* ScMg$_{4}$ (I4/m): r2SCAN imaginary part of the interband dielectric function at 0.5 eV 128, imaginary part of the interband dielectric function at 0.75 eV 69, imaginary part of the interband dielectric function at 1 eV 38, imaginary part of the interband dielectric function at 1.25 eV 21, imaginary part of the interband dielectric function at 1.5 eV 16, imaginary part of the interband dielectric function at 2 eV 19
* MgTiPd6 (P4/mmm): r2SCAN C$_{abs}$/V of a small sphere in water (400–700 nm) 11 μm²/μm³, C$_{abs}$/V of a small sphere in water (700–1350 nm) 3.3 μm²/μm³
* Pd$_{3}$Au$_{2}$Zn$_{2}$ (C2/m): r2SCAN EFG tensor eigenvalue V$_{zz}$ for Zn 2.33 ×10²¹ V/m², η$_{Q}$(Zn) 0.11, magnitude of e²qQ/h at the Zn site 6.88 MHz, maximum zinc nuclear quadrupole resonance (NQR) frequency 2.06 MHz
* La$_{3}$Rh$_{2}$Cu$_{2}$Si$_{4}$ (Immm): r2SCAN reflectivity at 450 nm 41 %, reflectivity at 550 nm 42 %, reflectivity at 633 nm 46 %, reflectivity at 650 nm 47 %